DFT results

- Ge2Ir2Np [#139]: r2SCAN+SOC density of states within about 0.2 eV of the Fermi level 0.699 states/eV per atom, largest spin moment on one atom 3.681 μB, largest orbital moment on one atom, in size 1.646 μB
- LiOsSnV [#216]: PBEsol lowest optical phonon at the zone centre (negative if imaginary) 181.2 cm⁻¹
- YRu3AlBi [P-6m2]: PET-OMat-S (machine-learned potential) volume 19.1 Å³ per atom
- ordered CoGe0.4Si0.6 [#10]: LDA (VWN) density of states within about 0.2 eV of the Fermi level 0.726 states/eV per atom, spin polarisation near the Fermi level -11.04 %, largest spin moment on one atom 0.362 μB
- Au2GaGe2 [#36]: HSEsol volume 20.2 Å³ per atom
- Al2NbNi2Rh3 [#156]: MS-B86bl (remark: doubtful: it includes the strain energy of another functional's geometry) energy of formation -0.48 eV per atom
- Cu3Mn [#221]: SCAN+rVV10 (remark: not the ground state) volume 12.2 Å³ per atom
- CsGaO2 [Fd-3m]: r2SCAN+rVV10 energy of formation -2.02 eV per atom
- InMg2O6Sb [#146], +1% uniaxial strain along [0001]: LDA calculated smallest direct gap 2.471 eV
- Sr3CoN3 [Cmcm]: PBEsol calculated band gap 0.00 eV
- PdPbS [Pca21]: PBEsol volume 20.1 Å³ per atom
- InN6Sc4Y [#10], on the lattice of YSc4GaN6: PBEsol hole mass (harmonic mean over directions) 0.351 m_e
- Cr8Ir [#139], -1.5% uniaxial strain along [001]: PBEsol density of states within about 0.2 eV of the Fermi level 1.027 states/eV per atom, energy relative to the unstrained cell 3.494 meV/atom, uniaxial stress, positive in tension -6.572 GPa
- NbSSe7W3 [#8]: r2SCAN+D3(BJ) density of states within about 0.4 eV of the Fermi level 0.251 states/eV per atom
- Mg3VCo4 [R-3m]: r2SCAN density 5.933 g/cm³, mean distance to the nearest neighbour 2.450 Å, lattice constant a 4.158 Å, lattice constant c 20.17 Å, mean distance from the Co site to its 14 nearest neighbours 2.709 Å
- Au2Sc3Si4 [#12]: PBEsol volume 17.0 Å³ per atom
- stibane [#40]: vdW-DF3-opt2 calculated band gap 2.45 eV
- C8H8OSe2 [#2], at 1 GPa: DD-r2SCANH calculated smallest direct gap 3.554 eV
- Pd2Ru3Sc6 [#71]: TM density of states within about 0.4 eV of the Fermi level 0.518 states/eV per atom
- CdHg4STe4 [#44]: r2SCAN energy of formation -0.27 eV per atom
- CrPt [#123], -3% uniaxial strain along [001]: LDA density of states within about 0.4 eV of the Fermi level 1.085 states/eV per atom, largest spin moment on one atom 1.599 μB [experiment: unstrained CrPt (CuAuI type, P4/mmm): ordered moment = 2.24 μB (for Cr, 300 K, atomically ordered)]
- GaNi4SbZr2 [#164]: PBEsol volume 14.9 Å³ per atom
- Ru3Ta8Zn [#123], at 8 GPa: HISS+SOC calculated band gap 0.00 eV
- Ba3IrO6 [#225]: PBEsol calculated band gap 0.00 eV